Mo<sub>4</sub>V<sub>5</sub>CrCo<sub>2</sub> (C2/m) by mBEEF -> density of states N(E) averaged over approximately E<sub>F</sub> ± 0.4 eV 1.241 states/eV per atom